Computed values

We ran rVV10 on a neutral H monovacancy (V_H) in HInS in P-1 (24-atom cell) and found that its average nearest-neighbor outward relaxation at the defect site is -0.329 Å and its largest host-atom relaxation distance is 0.329 Å.
When a (110) slab of FeRuScTa in F-43m (8.7 Å film) is calculated with r²SCAN, the vacuum work function is 4.28 eV.
We ran v2-sregTM on a (11-20) slab of Cu2NiPd in R-3m (5.2 Å film) and found that its total magnetic moment per atom is 0.14 μB per atom.
When Bi substituting for Se in Sr2Mn2OSe2F2 in I4/mmm (1 in 8) is calculated with SOGGA (remark: doubtful), the net spin magnetic moment per cell is 0.079 μB and the highest spin magnetic moment among all atomic sites is 4.104 μB.
When a neutral Te-on-I antisite in Ga2Te2BrI in Cm (36-atom cell) is calculated with r2SCAN+D3(BJ), the average nearest-neighbor outward relaxation at the defect site is -0.104 Å and the largest host-atom relaxation distance is 0.154 Å.
We ran r²SCAN on Al2As4MgSn in I-42m (remark: doubtful: two programs disagree under PBEsol) and found that its cell volume per atom is 25.1 Å³ per atom.
We ran HSEsol on a (100) slab of AgMgSr in Pnma (7.7 Å film) and found that its vacuum work function is 3.28 eV.
When Au substituting for Ti in corundum-type Ti2O3 in R-3c (25% Au) is calculated with WC, the density of states within about 0.4 eV of the Fermi energy is 0.673 states/eV per atom.
When a N-for-O substitution (N_O) in Cu6InO8 in I4/mmm (1 in 16) is calculated with MACE-MPA-0 (machine-learned potential), the ΔE_sub is 3.21 eV.
We ran MS-PBEl on an Ag-for-Au substitution (Ag_Au) in AuBr3Fr4 in Cmmm (1 in 4) (remark: doubtful: it includes the strain energy of another functional's geometry) and found that its ΔE_sub is 0.79 eV.
We ran GGA-PBEsol on PtRh2Sc in P4/mmm and found that its single-crystal elastic constant C33 is 317.7 GPa, its single-crystal elastic constant C44 is 148.5 GPa and its Voigt-Reuss-Hill Poisson ratio ν_VRH is 0.277.
We ran N12 on the (10-11) surface of IrRh4 in R-3m (9.3 Å film) and found that its vacuum work function is 4.63 eV.
We ran SevenNet-l3i5 (machine-learned potential) on GaIrRhZn in F-43m and found that its E_form is -0.49 eV per atom.
We ran SevenNet-0 (machine-learned potential) on a neutral Al vacancy (11-fold site) in CrCoAl5 in P4/mmm (28-atom cell, from the pure elements) and found that its E_form is 1.64 eV.
When Ga2Hf3Si4Ti in Cm is calculated with GGA-PBEsol, the density of states within about 0.4 eV of the Fermi energy is 0.444 states/eV per atom and the enthalpy of mixing ΔH_mix from the Immm end members Hf2GaSi2 and Ti2GaSi2 is 9.824 meV/atom.
We ran r²SCAN on a neutral S monovacancy (V_S) in Au2Cs2S4Sn in Fddd (36-atom cell, from the pure elements) and found that its E_form is 1.62 eV.
We ran HSE on a (010) slab of Ag2CoSc3 in Cmmm (13.7 Å film) and found that its calculated bandgap is 0.00 eV.
When a Zn-for-Ga substitution (Zn_Ga) (site 4 of 4) in Ga4S3Se in P-6m2 (1 in 24) is calculated with DD-RSH-CAM, the calculated largest energy gap near the Fermi level is 1.541 eV and the calculated electronic gap between occupied and empty levels is 0.000 eV.
When body-centered cubic molybdenum is calculated with EAM (force field), the K0 is 261 GPa. When Mo (Im-3m) is measured, the bulk modulus is 272.5 GPa (298 K, isothermal).
When a (110) slab of PtTa in P4/nmm (11.8 Å film) is calculated with r2SCAN+D3(BJ), the surface energy per unit area is 2.63 J/m2.
We ran r2SCAN+rVV10 on a neutral Te-on-W antisite (next to 6 Se) in TaWSe3Te in P3m1 (36-atom cell) and found that its average nearest-neighbor outward relaxation at the defect site is 0.218 Å and its largest host-atom relaxation distance is 0.287 Å.
We ran r²SCAN on a neutral Cu interstitial (Cu_i) in Ca4ClIN2 in R-3m (32-atom cell) and found that its largest host-atom relaxation distance is 0.228 Å.
We ran PET-MAD-S 1.6 (machine-learned potential) on a (001) slab of CaCuO2 in Cmcm (3.8 Å film) and found that its surface energy per unit area is 1.22 J/m2.
We ran GGA-PBEsol on a (100) slab of AlAs2In2Sb in I-4m2 (10.8 Å film) and found that its CBM depth below vacuum is 4.24 eV.